LDA predicts that a neutral Sn vacancy (next to 1 Ge, 2 Si and 1 Sn) in Sn5Ge4Si7 in Pm (32-atom cell, from the pure elements) (remark: doubtful: it includes the strain energy of another functional's geometry) has a formation enthalpy of 1.26 eV.
MACE-MPA-0 (machine-learned potential) predicts that neutral Li in an interstitial position in InAl3As4 in I212121, orthorhombic (32-atom cell, chemical potentials of the pure elements) has a formation enthalpy of -0.35 eV.
MACE-MPA-0 (machine-learned potential) gives a neutral Cl vacancy in LuSb2O4Cl in P4/mmm (32-atom cell, from the pure elements) a formation enthalpy of 2.49 eV.
MACE-MPA-0 (machine-learned potential) gives a neutral Rh-on-Na antisite defect in NaRhSe2 in R-3m, rhombohedral (28-atom cell, chemical potentials of the pure elements) a formation enthalpy of 2.76 eV.
LDA gives a neutral vacant In site (site 1 of 6) in In6AlP5Sb2 in R3m, rhombohedral (42-atom cell, chemical potentials of the pure elements) (remark: doubtful: it includes the strain energy of another functional's geometry) a formation enthalpy of 1.96 eV.
PBEsol+D3(BJ) predicts that a neutral vacant Sr site (site 2 of 2) in RbKSr2I6 in R3, rhombohedral (30-atom cell, chemical potentials of the pure elements) has a formation enthalpy of 7.07 eV.
SevenNet-l3i5 (machine-learned potential) predicts that a neutral vacant O site in LiSr2AgO4 in P4/mmm, tetragonal (32-atom cell, chemical potentials of the pure elements) has a formation enthalpy of 1.55 eV.
r2SCAN predicts that a neutral Si vacancy (site 3 of 8) in Si8Ge5Sn3 in P1 (32-atom cell, from the pure elements) has a formation enthalpy of 1.18 eV.